DFT results

Formula, Case, Theory, Remark, Total spin magnetization in charge state +3 [μ_B], "Closest-neighbor bond length of the H atom, to O, charge state +3 [Å]", "Q(H) from IAO analysis, charge state +3 [e]"
oxygen-vacancy–hydrogen complex near the interface of an amorphous Al2O3 film on amorphous InGa3Zn2O8, at a depth of 1.2 Å in amorphous Al2O3 from interface 1, hybrid DFT (HSE06), one site in one model; the passivant doesn't stay bonded at the defect; its depth differs with its charge, 0.00, 0.978, 0.39